First-principles data

DFT-PBE run on CaAl2PbSi (calcium aluminum lead silicide) [P3m1], (11-20) surface, d_slab = 4.3 Å finished: E_surf = 0.6 J/m^2
DFT-r2SCAN run on Ag2CuSn [Pmm2] finished: a-axis lattice constant = 4.632 angstrom, b = 5.988 angstrom, cell length c = 4.995 angstrom
DFT-PBEsol run on defect chalcopyrite CdGa2Te4 [I-4], neutral cadmium vacancy (V_Cd), supercell size: 35 atoms, reference: pure elements (remark: doubtful: it includes the strain energy of another functional's geometry) finished: defect formation energy = 2.3 eV
DFT-PBE run on ordered CdS0.25Se0.75(010) surface [Cm], d_slab = 10.8 Å finished: mean nearest-neighbour distance = 2.594 angstrom, slab thickness between the outermost nuclei = 9.127 angstrom, min. internuclear distance = 2.480 angstrom
PBE+D3(BJ) run on NbWS4 (niobium tungsten sulfide) [P-6m2], bismuth-for-sulfur substitution (Bi_S) (next to 3 Nb), 1 of 16 replaced finished: density of states within about 0.4 eV of the Fermi energy = 0.294 states/eV per atom
optB88-vdW run on CdI2-type IrTe2(10-10) surface, d_slab = 3.4 Å finished: E_surf = 0.9 J/m^2
DFT-PBE run on Br4 Cd3 F2 [I4/mmm] finished: ΔE_f = -1.2 eV per atom
DFT-PBEsol run on Pb4 Se4 Sn1 Te1(11-20) surface [R3m], d_slab = 4.3 Å finished: E_surf = 0.3 J/m^2
DFT-r2SCAN run on InN (indium nitride) [F-43m] finished: longitudinal wave speed c_L in a polycrystal = 5.570 km/s, v_t (polycrystal) = 2.822 km/s, Θ_D (elastic) = 376.7 K; vs expt.: InN (P63mc): Debye temperature = 660 K (298 K)
DFT-PBE run on ordered AlP0.75As0.25 [Cm], neutral arsenic self-interstitial (As_i), supercell size: 48 atoms, reference: pure elements finished: defect formation energy = 3.5 eV
DFT-PBE run on Ti2O (titanium oxide), slab model of the (10-10) surface, approx. thickness 10 Å, Co instead of the outermost Ti finished: calculated E_gap = 0.0 eV
PET-MAD-S 1.6 (machine-learned potential) run on Ga1 Sb3 Se4 Te2 [Cm], freestanding sheet, 1L (remark: doubtful: it includes the strain energy of another functional's geometry) finished: ΔE_f = -0.2 eV per atom
PET-OMAD-S (machine-learned potential) run on Hf3NbN4 (hafnium niobium nitride) [C2/m] finished: softest optical mode frequency at q = 0 (negative if unstable) = 73.90 cm⁻¹
DFT-PBEsol run on rocksalt ZrN(001) surface [Fm-3m], d_slab = 9.1 Å finished: E_surf = 1.7 J/m^2
PBE+D3(BJ) run on Ge1 P1 Te2 Ti1 [R3m] finished: a-axis lattice constant = 3.593 angstrom, cell length c = 29.79 angstrom, density = 6.083 g cm⁻³, mean nearest-neighbour distance = 2.650 angstrom, mean layer spacing = 9.928 angstrom
DFT (LDA) run on TaMoS2Te2 [P-6m2] finished: density of states within about 0.4 eV of the Fermi energy = 0.541 states/eV per atom